Task: estimate the DFT-PBEsol result for a 4-atom Ir cluster on bare TaC(100) (lowest form found, unreacted with the surface) (remark: the same calculation in r2SCAN+rVV10 missed its lab check).
Answer: average adatom–adatom binding energy per atom of the cluster, isolated-adatom reference (positive = attractive) 0.78 eV, detachment energy of one atom to an isolated adatom 0.90 eV, formation energy per atom relative to the bulk metal 1.13 eV, Eb/n relative to isolated gas-phase atoms (positive = bound) 7.24 eV and splitting energy into 2-atom + 2-atom adsorbed clusters 0.90 eV

Task: estimate the r2SCAN+rVV10//rev-vdW-DF2 result for the decomposition of surface-bound CHNH to surface-bound CNH and hydrogen adatom on Mo(110) (remark: the same calculation in rev-vdW-DF2 missed its lab check).
Answer: energy barrier for the surface reaction from the adsorbed initial state 1.17 eV

Q: What does r2SCAN + spin-orbit coupling give for cubic Ir3ScB (#221) (r2SCAN structure)?
A: The ρ₀ × λ, isotropic constant electron mean free path is 14.0 ×10⁻¹⁶ Ω m².

Task: estimate the optB88-vdW//rev-vdW-DF2 result for the reaction Ta(NH3)F* → Ta(NH3)* + F* on N-terminated ε-TaN(10-11) (remark: the same calculation in rev-vdW-DF2 missed its lab check).
Answer: energy barrier for the surface reaction from the adsorbed initial state 1.01 eV

Task: estimate the r2SCAN on HSE06 geometries result for a Li substitutional on Hf (LiHf) in monoclinic HfO2 (charge -2, spin 1/2, about C1 symmetry, nucleus: Li with 5 O at 1.93 to 2.27 Å, part of the defect, 2.18 Å from the atom with the most spin) (remark: this charge is never the stable one).
Answer: ⁷Li Fermi contact coupling A_iso -2.47 MHz, dipolar HFCC A_dip of ⁷Li (A∥ = A_iso + 2A_dip) 1.93 MHz, e²qQ/h for ⁷Li -0.08 MHz and net spin within the atom's Voronoi cell -0.004 electrons

Task: estimate the ωB97M-V/C-PCM//B3LYP-D4 result for the wet-etch step in which aqueous OH⁻ breaks the W-O bond of the WO3 cluster model WO2(OH)-OWO2OH (2 further explicit waters, etchant at 1 mol/L, hydrolysis) (remark: this method missed its lab check; the metal has fewer neighbors than in many solids, so may react far more easily than its film; the metal may hold too few waters; ωB97M-V's barriers on metals are below measured ones; forms with a further bridge, which can be much lower, were left out).
Answer: ΔG‡(25 °C, largest rise from reactants or any earlier minimum) 0.0 kJ mol⁻¹ and log10 of the reaction rate per bond in 1/s from the Eyring equation at 25 °C with 1 M etchant 12.8

Q: What does r2SCAN+rVV10 give for a short-circuited metal-insulator-metal stack (metal: Ir(111), insulator: wurtzite AlN(0001)) (8 cation planes thick, fcc Ir strained to fit the film, abrupt single-domain model) (remark: not checked against measurements)?
A: The zero-field surface-normal polarization of the local structure at mid-thickness (layered hexagonal P6₃/mmc phase taken as P = 0) is 135.7 μC/cm2, the displacement field D in the middle of the film is 136.1 μC/cm2, the εzz at the film center (relative to bulk at the same in-plane lattice) is 0.0 % and the bulk ⟨Δz⟩ (mean out-of-plane polar cation–anion offset) is 0.59 angstrom.

Q: What does r2SCAN+rVV10 give for one Sn atom on a substrate-free 1H-WSe2 single layer with an isolated Se vacancy in the upper atomic plane of Se (where it lands from above) (remark: this method missed its lab check)?
A: The z − z_mid, with z_mid the mid-plane of the sheet is 2.31 angstrom.